First-principles data

Q: What does r2SCAN meta-GGA give for a (10-2)-oriented surface of Cu5SiO4 (P21/c, no. 14)?
A: The IP is 5.48 eV.

Q: What does r²SCAN+U+rVV10 give for a (001)-oriented surface of tetragonal barium molybdate(VI)?
A: The IP is 7.12 eV.

Task: estimate the r²SCAN+rVV10 result for a (0001)-oriented surface of Pb2Bi2Se5 (P-3m1, no. 164).
Answer: IP 6.08 eV

Q: What does r2SCAN meta-GGA give for a (20-1)-oriented surface of Ag4BiIn3(SeO4)8 (C2/m, no. 12)?
A: The IP is 6.26 eV.

Task: estimate the r2SCAN meta-GGA result for a (10-1)-oriented surface of Sc2GeO5 (C2/c, no. 15).
Answer: IP 7.59 eV

Task: estimate the r²SCAN+rVV10 result for a (10-1)-oriented surface of Sr2SiS4 (P21, no. 4).
Answer: IP 4.73 eV

Q: What does r2SCAN meta-GGA give for a (021)-oriented surface of Y8Sc7CrO24 (P-1, no. 2)?
A: The IP is 4.91 eV.

Task: estimate the r2SCAN meta-GGA result for the (001) surface of Ni2O(PO4) (I41/amd).
Answer: IP 6.28 eV